Calculated properties

| formula | symmetry | case | method | remark | result | measured |
|---|---|---|---|---|---|---|
| TiMoPt6 | P4/mmm | - | r2SCAN meta-GGA | - | density of states N(E) averaged over approximately EF ± 0.2 eV 0.678 states/eV per atom; spin polarization ratio near the Fermi energy 70.69 %; highest spin magnetic moment among all atomic sites 1.605 μ_B | - |
| ZrNbMo2Ge2 | P4mm | - | LDA (VWN) | - | density of states N(E) averaged over approximately EF ± 0.2 eV 0.677 states/eV per atom | - |
| ZrPt | Pmma | - | HSE06 hybrid DFT | - | density of states N(E) averaged over approximately EF ± 0.2 eV 0.594 states/eV per atom; average electron speed at the Fermi level 5.224 10⁵ m/s | - |
| Mg6AgZn | I4/mmm | - | mBEEF | - | density of states N(E) averaged over approximately EF ± 0.2 eV 0.349 states/eV per atom | - |
| Zr4C2AsSe | P-6m2 | - | r²SCAN+SOC | - | density of states N(E) averaged over approximately EF ± 0.2 eV 0.367 states/eV per atom | - |
| Ca2Pd3Si | R-3m | biaxially strained by -1% in the (11-20) plane | r2SCAN meta-GGA | - | density of states N(E) averaged over approximately EF ± 0.2 eV 0.275 states/eV per atom; energy difference ΔE with respect to the unstrained lattice 2.310 meV atom⁻¹; ⟨σ∥⟩ (tension positive) -2.108 GPa | - |
| Ta3Al2Si4 | C2 | - | DFT (PBEsol) | - | density of states N(E) averaged over approximately EF ± 0.2 eV 0.198 states/eV per atom; G_Hill 128.8 GPa; Young's modulus (Voigt–Reuss–Hill average) 311.0 GPa; Poisson's ratio νH in the Hill approximation 0.207; polycrystalline P-wave velocity 6.309 km s⁻¹; isotropic aggregate VS 3.833 km s⁻¹ | - |
| Y2In | P63/mmc | ε_[1-100] = +2.4%, uniaxial | DFT-LDA | - | density of states N(E) averaged over approximately EF ± 0.2 eV 1.406 states/eV per atom | - |
| Ru4PtAl5 | P4/mmm | - | HSE06 hybrid DFT | - | density of states N(E) averaged over approximately EF ± 0.2 eV 0.427 states/eV per atom | - |
| CaAuAl4Ge2 | R-3m | - | optB88-vdW | - | density of states N(E) averaged over approximately EF ± 0.2 eV 0.169 states/eV per atom | - |
| Si7C | Amm2 | biaxially strained by -3% in the (010) plane | MN12-SX | - | density of states N(E) averaged over approximately EF ± 0.2 eV 0.065 states/eV per atom | - |
| W3Ti | Pmm2 | - | DFT-LDA | doubtful | density of states N(E) averaged over approximately EF ± 0.2 eV 0.904 states/eV per atom | - |
| MgTiRuIr | F-43m | biaxially strained by +1% in the (111) plane | DFT-LDA | - | density of states N(E) averaged over approximately EF ± 0.2 eV 0.718 states/eV per atom; average electron speed at the Fermi level 4.353 10⁵ m/s | - |
| MnAl | P4/mmm | - | HISS | - | density of states N(E) averaged over approximately EF ± 0.2 eV 0.264 states/eV per atom; spin polarization ratio near the Fermi energy -54.80 %; highest spin magnetic moment among all atomic sites 4.056 μ_B | MnAl (τ, P4/mmm): ordered moment = 1.94 μB (for Mn) |
| CaPdZn6 | P4/mmm | - | DFT-LDA | - | density of states N(E) averaged over approximately EF ± 0.2 eV 0.442 states/eV per atom | - |
| TiV4W | F-43m | biaxially strained by +1% in the (001) plane | HSE06 hybrid DFT | doubtful: the cells may differ in a second way, such as a distortion that only some of them made, so their differences needn't come from the stated change | density of states N(E) averaged over approximately EF ± 0.2 eV 0.717 states/eV per atom; energy difference ΔE with respect to the unstrained lattice -5.561 meV atom⁻¹; ⟨σ∥⟩ (tension positive) -0.235 GPa | - |
| RuAl7 | Fmmm | - | DFT (PBEsol) | doubtful: the average over energy may be far from the value at the Fermi level itself, and can even change the other way | density of states N(E) averaged over approximately EF ± 0.2 eV 0.380 states/eV per atom | - |
| Nb5Mo | Cmmm | ε_[010] = -1.2%, uniaxial | TM | - | density of states N(E) averaged over approximately EF ± 0.2 eV 1.259 states/eV per atom | - |
| Ge2In2STe4 | P-3m1 | - | rVV10 | - | density of states N(E) averaged over approximately EF ± 0.2 eV 0.269 states/eV per atom | - |
| Zr6PtSb2 | P-62m | biaxially strained by +2.4% in the (11-20) plane | MS-B86bl | - | density of states N(E) averaged over approximately EF ± 0.2 eV 0.727 states/eV per atom; energy difference ΔE with respect to the unstrained lattice 15.20 meV atom⁻¹; ⟨σ∥⟩ (tension positive) 4.477 GPa | - |
| MgFeF6 | R-3 | +1.6% biaxial strain in the (0001) plane | DFT (PBEsol) | doubtful: two programs disagree under PBEsol | density of states N(E) averaged over approximately EF ± 0.2 eV 0.547 states/eV per atom; spin polarization ratio near the Fermi energy 99.42 % | - |
| TaRu3Ge2 | P4/mmm | - | HSE06 hybrid DFT | - | density of states N(E) averaged over approximately EF ± 0.2 eV 0.381 states/eV per atom | - |
| Ag3Pd | I4/mmm | - | DFT-LDA | - | density of states N(E) averaged over approximately EF ± 0.2 eV 0.294 states/eV per atom; average electron speed at the Fermi level 10.06 10⁵ m/s | - |
| AgAl5 | C2/m | - | DFT (PBEsol) | - | density of states N(E) averaged over approximately EF ± 0.2 eV 0.382 states/eV per atom | - |